DFT results

- phi-AgIn<sub>2</sub> (space group I4/mcm, No. 140), Cu<sub>Ag</sub> center, 1 out of 8: r²SCAN substitution energy 0.14 eV
- zinc-blende BeS (space group F-43m), C substituting for Be, 1 in 27: optPBE-vdW substitution energy 7.02 eV